DFT results

With transition-state theory on RPBE with r2SCAN+rVV10's prefactor, we obtain for a single Mo adatom on Ta(110) with Zr in a quarter of its top layer (remark: not checked against measurements; the added element's arrangement is assumed) a rate per path of hopping in the easiest direction (25 °C) of 9.1e-11 s⁻¹, a rate per path of hopping in the easiest direction (100 °C) of 3.4e-06 s⁻¹, a rate per path of hopping in the easiest direction (250 °C) of 0.56 s⁻¹ and a rate per path of hopping in the easiest direction (400 °C) of 440 s⁻¹.
With HSE, we obtain for an O–H defect pair (O_i–H_i) in IGZO [P2/m] (cation-ordered structure, total magnetic moment 1 μB for q = +2 and 0 μB for q = +1, metastable configuration at q = +1) (remark: the pair isn't bound at some charges; one vibration describes it poorly; from an extrapolated curve; such values missed their lab check) a Huang Rhys factor (charge +2, from the geometry of charge +1) of 25.
With HSE, we obtain for a substitutional nitrogen impurity (N_O) in an amorphous oxide of In and Zn in the atomic ratio 2:1 (O site originally coordinated by two Zn (1.96, 2.04 Å) and two In (2.13, 2.20 Å), Fermi level at the CBM, relative to ½N2 and ½O2) (remark: a learned potential made the glass; not checked against measurements, and a related check on crystals missed; a single hole may be bound too weakly; one site in one model) a formation energy (charge 0) of 4.98 eV.
Calculations on H2 adsorbed on Cu2O(100) with 5.6 bridging OH per nm² (a model of copper's native oxide), carrying the product of O-H* + MoCl5 → O-MoCl4* + HCl (simulation cell cross-section 1.43 nm²) with rev-vdW-DF2//r2SCAN+rVV10 (remark: not checked against measurements) yield a molecular adsorption energy (negative if bound) of -0.03 eV.
With rev-vdW-DF2, we obtain for the surface reaction C2H5_ads → C2H4_ads + H_ads on single-crystal Co(0001) a C-H distance in the transition state (breaking bond) of 1.47 Å, a magnitude of the transition state's imaginary frequency (rigid slab) of 868 cm-1, a net Bader charge on the adsorbate in the transition state of -0.36 e and a zero-point correction to the forward barrier of -0.10 eV.
Calculations on an O atom (in C2H6AlO; bonded to H and Al; accepting an H bond from O) of the adsorbed product of the step O-AlEt2* + H2O → O-AlEt(OH)* + C2H6 (earlier: AlEt3 monomer binds at O-H and loses Et as C2H6) on low-cristobalite SiO2 (101) facet terminated by single silanols at 4.9/nm² (areal coverage of 0.61 per square nanometer) with PBEsol ΔSCF on r2SCAN+rVV10 geometries (remark: its lab check passed, but had no case like this; the product may have lower forms) yield a core-level O 1s binding energy (from the vacuum level of the adsorbate-free surface, calibrated to one measured line) of 537.69 eV and a core-level O 1s binding-energy shift (relative to the substrate's own line) of -0.25 eV.
Calculations on CH2C(C)CH2 adsorbed on the Si-terminated (112) surface of tetragonal MoSi2 with r2SCAN+rVV10//rev-vdW-DF2 (remark: the same calculation in rev-vdW-DF2 missed its lab check) yield a formation energy (against CH4(g) and H2(g)) of 4.30 eV.
With r2SCAN+rVV10, we obtain for wurtzite AlN co-doped with Mg (8.33% of cation sites) and Ti (8.33% of cation sites) ((0001) layer biaxially strained by +3%, one Al40Mg4Ti4N48 quasirandom cell, no configurational averaging) (remark: not checked against measurements) a lattice constant a of 3.241 Å and a lattice constant c of 4.853 Å.